At the r2SCAN+rVV10 level, a (010) slab of Sc4CoSb (C2/c) (12.2 Å thick film) shows a WF of 3.5 eV.
At the r2SCAN level, a neutral Al vacancy defect (Vac_Al) (next to 8 Al, 2 Nb and 2 Ti) in TiNbAl6 (C2/m) (24-atom supercell, elemental reference states) shows a formation energy of 2.6 eV.
According to r2SCAN+rVV10+SOC, a (100) slab of ZrTaN3 (Pnma) (11.4 Å thick film) has a valence band maximum below the vacuum level of 5.7 eV.
At the HSE06 level, the (100) surface of HfV2P (Cmcm) (5.0 Å film) shows a WF of 3.5 eV.
At the HSE06 level, a neutral H interstitial in CsAcSSe (R3m) (28-atom cell) (remark: doubtful) shows a total spin moment ms of the cell of 1 μB.
According to TASK, a sheet of WMo4S4Se6 (remark: doubtful) has an EA of 4.1 eV.
At the r2SCAN level, Mg4YAu5 (P4/mmm) shows a density of states N(E) averaged over approximately EF ± 0.4 eV of 0.346 states/eV per atom.
According to PET-MAD-S 1.6 (machine-learned potential), YIrGe (Pnma) has a volume of 19 Å³ per atom.